Simulation summary

[r²SCAN ΔSCF on r²SCAN+rVV10 geometries] dried non-crystalline SiO2 with strained, surface-exposed Si and free OH at an areal density of 1.4 nm⁻², F atom (bonded to Xe, and to Si of the surface) of intact adsorbed XeF2, coverage 0.69 per nm² (remark: its lab check passed, but had no case like this; one small patch, and a learned potential made the glass; the surface is metastable, as it has a lower form; at best metastable, as a reacted form is lower; less sure, as electrons probably drifted into a level that the hole pulls down): binding energy Eb of the fluorine 1s level with respect to the vacuum level of the surface without adsorbates (calibrated to one measured line) = 692.83 eV
[r2SCAN] wurtzite AlN, stress-free, lowest unconstrained path found for polarization reversal in 48 formula units (remark: not checked against measurements): switching barrier Eb = 91.4 meV per formula unit
[HSE06 on r²SCAN geometries] borosilicate glass with 4 B per 15 Si and one extra Li atom, mean over cells' lowest sites (remark: not checked against measurements; the glass is a bond-switching model; charge or spin leaves the guest in some cells): (+/0) donor level above the valence band = 6.36 eV
[r2SCAN] single Mg impurity atom in glassy SiOₓ with x = 1.5, mean over cells' lowest sites (remark: not checked against measurements; the glass is a bond-switching model): (2+/+) double donor level above the valence band = 1.23 eV, (+/0) donor level above the valence band = 1.30 eV
[r²SCAN-D4//PBE0-D3(BJ)] gas-phase reaction [B(iPr)3]2 → 2 B(iPr)3 (remark: not checked against measurements; the dimer is a loose pair): enthalpy change of dissociation at 298 K = 12.8 kJ/mol
[LAK on r²SCAN geometries] reduced-density amorphous InGaZnO4 (ρ = 5.24 g cm⁻³), O atom (bonded to 2 In and 2 Zn at 1.91 to 2.22 Å), defect-free, quenched sample 4 (remark: such values missed their lab check; a learned potential made the glass): nuclear quadrupole coupling constant C_Q of ¹⁷O = 2.45 MHz
[r2SCAN] amorphous In-Ga oxide (In:Ga = 1:5), O atom (bonded to 3 Ga; 3.80 Å from the defect) at an O vacancy holding one H (charge -1; as H on metal; the missing O was bonded to 3 Ga; nearest metals Ga at 2.1 Å, Ga at 2.2 Å, Ga at 2.3 Å, Ga at 3.1 Å and Ga at 3.7 Å) (remark: not checked against measurements; a learned potential made the glass; metals trap two of the electrons, and in HSE06 such forms are almost never as stable as charge +1; includes a lasting rearrangement of the glass; without the cell's charged background, about 0.2 eV higher per unit of positive charge; with the core hole its sign may differ): ΔEB(O 1s, initial state) with respect to the pristine-film O average = 0.07 eV, initial-state oxygen 1s core-electron binding energy minus that of the same atom without the defect = 0.20 eV
[HSE06] Ga vacancy near the interface of Al2O3 on GaN(0001), 0.8 Å into the GaN from interface 1, the Ga face, (0001), of GaN against Al2O3, at a site bonded to 3 N + 1 O (remark: one site in one model; a metastable level; includes a wider rearrangement of the stack; not converged with the cell's size; this method missed its lab check): ε(-1/-2) − E_VBM, GaN = 1.67 eV, thermodynamic transition level (-1/-2), energy below the conduction band edge of GaN = 1.54 eV, ε(-1/-2) − E_VBM, a-Al2O3 = 2.08 eV, E_CBM(a-Al2O3) − ε(-1/-2) = 3.35 eV
[LAK + Landauer transport] the Σ21 (4-21)[11-2] symmetric tilt grain boundary in bcc W (remark: the same calculation in r2SCAN missed its lab check): RA product = 1.64 fΩ m², ⟨R⟩, average electron reflection probability = 54.9 %, G/A (Landauer) = 0.3341 ×10¹⁵ S/m²
[r²SCAN on HSE06 geometries] wurtzite zinc(II) oxide, Cu–vacancy defect pair (Cu_Zn–V_Zn), charge 0, spin 3/2, about C1 symmetry, nucleus: O with 1 Cu at 1.82 Å and 2 Zn at 1.95 Å, 1.82 Å from the atom with the most spin (remark: another electronic state than HSE06's; sensitive to the k-mesh): CQ(¹⁷O) = -3.44 MHz, net spin within the atom's Voronoi cell = 0.376 electrons
[PBEsol] O at the Rh(111)/TiN(111) coincidence interface with N-terminated TiN, one solute atom per 1.00 nm², matched at 16:13 surface cells, rotated by 13.9°, TiN strained by -0.4% and -0.4% (remark: not checked against measurements; an idealized interface, with no sites tried inside the TiN): lowest segregation energy, referenced to an interstitial site in bulk Rh (negative values favour segregation) = -1.27 eV
[r2SCAN] Si on Mo's site in amorphous MoN, mean over sites (remark: a learned potential made the glass): net Bader charge of Si = 2.36 e, atomic volume of Si from Bader analysis = 6.2 Å3, local magnetic moment of Si = 0.0 μ_B, distance from Si to its nearest neighbor = 1.79 Å
[a collision-limit estimate on r²SCAN-D4//PBE0-D3(BJ)] gas-phase reaction TiF(OH)3 → Ti(OH)3 + F (remark: not checked against measurements): log10 of an upper bound on the high-pressure rate constant in s⁻¹ at 200 °C = -47.5, log10 of an upper bound on the high-pressure rate constant in s⁻¹ at 300 °C = -36.2, log10 of an upper bound on the high-pressure rate constant in s⁻¹ at 400 °C = -28.3
[B2GP-PLYP-D3(BJ)//ωB97X-D3(BJ)] gaseous SnH2I2, name: dihydridodiiodotin (remark: not checked against measurements): IE_v = 9.34 eV, adiabatic IP = 9.02 eV, adiabatic electron affinity (AEA) = 1.72 eV
[PBEsol on r²SCAN geometries] Ge (germanium) (Fd-3m), shear displacement of 1/6[11-2] across the (111) slip plane, in the glide set (remark: not checked against measurements): unstable stacking-fault energy, relaxed only along the normal = 1478 mJ/m², generalised stacking fault energy at complete slip, with relaxation restricted to the normal direction = 70.5 mJ/m²
[PBEsol] interstitial F at the metastable form of the coincidence interface of tetragonal MoSi2(110) with O-terminated α-quartz SiO2(0001), one solute atom per 1.59 nm², matched at 9:7 surface cells, rotated by 19°, SiO2 strained by 4.4% and 4% (remark: the same calculation in r2SCAN missed its lab check; an idealized interface, with no sites tried inside the SiO2; the partner has distorted; the clean interface may be only metastable; the conductor would break within itself first; the fracture surfaces are metastable; the bare oxygen-rich face may have a lower form): ΔW_sep per solute atom (Rice-Wang), solute on the MoSi2 fracture surface, negative for embrittlement = 0.12 eV
[HSE06] vacant O site with NH introduced, near the interface of amorphous Al2O3 on amorphous InGaZnO4, 2.0 Å into the amorphous Al2O3 from interface 1 (remark: one site in one model): net magnetic moment (spin only) in charge state +3 = 1 μ_B, largest local magnetic moment by Hirshfeld analysis, on N, charge state +3 = 0.57 μ_B
[r²SCAN-D4//ωB97X-D3(BJ)] gaseous ZnEt(OH), name: ethyl(hydroxo)zinc (remark: not checked against measurements; the ion is at best metastable): adiabatic electron affinity (AEA) = -0.10 eV, anion vertical detachment energy = 0.48 eV
[PBE0-D3(BJ)/SMD//B3LYP-D4 with no outer waters and a literature proton hydration energy] aqueous-phase deprotonation [Rh(H2O)6]³⁺ → [Rh(OH)(H2O)5]²⁺ + H⁺ (remark: the same calculation in ωB97M-V/SMD missed its lab check; the method's mean absolute error on like measurements is 4.1 log units): acidity constant pK_a at 25 °C = -3.1
[r²SCAN+rVV10] amorphous Si3N4 with 4.3 NH2 and 4.3 NH per nm², full inhibitor layer of chlorotrimethylsilane (bound by SiMe3Cl + H* → SiC3H9* + HCl), 1.16 nm² cell, 2.6 molecules per nm² (remark: one patch of a glass that a learned potential made; the full layer is unfavourable at 200 °C and 100 Pa; the slab has a lower form; this layer may not form): slab HOMO energy vs. vacuum = -4.89 eV, slab CBM vs. vacuum = -0.92 eV
[a collision-limit estimate on ωB97M(2)//PBE0-D3(BJ)] gas-phase reaction AlH2(SiH3) → AlH(SiH3) + H (remark: not checked against measurements): log10 of an upper bound on the high-pressure rate constant in s⁻¹ at 200 °C = -22.1, log10 of an upper bound on the high-pressure rate constant in s⁻¹ at 300 °C = -15.4, log10 of an upper bound on the high-pressure rate constant in s⁻¹ at 400 °C = -10.7
[scalar-relativistic r²SCAN] an isolated pair of neutral Rh and Cd atoms, lowest electronic state found, classical scattering by the repulsive part of the potential, Cd striking Rh at rest, by laboratory energy (remark: not checked against measurements): nuclear stopping power per unit atomic number density at 209 eV = 537 eV Å², nuclear stopping power per unit atomic number density at 628 eV = 1030 eV Å², nuclear stopping power per unit atomic number density at 2092 eV = 1940 eV Å², nuclear stopping power per unit atomic number density at 6277 eV = 3220 eV Å²
[PBE0-D3(BJ)//ωB97X-D3(BJ)] the gas-phase dissociation Cu(nacnac)(NH3) → Cu(nacnac) + NH3, nacnac: N,N'-dimethyl-2,4-pentanediiminato (remark: not checked against measurements): BDE at 0 K = 0.74 eV
[transition-state theory on r²SCAN-D4//PBE0-D3(BJ)] gas-phase reaction Ta(NtBu)(NMe2)3 → Ta(NtBu)H(NMe2)2 + MeN=CH2 (remark: not checked against measurements; the saddle lies below the separated products): lg(k∞/s⁻¹) at T = 200 °C = -7.2, lg(k∞/s⁻¹) at T = 300 °C = -3.6, lg(k∞/s⁻¹) at T = 400 °C = -1.1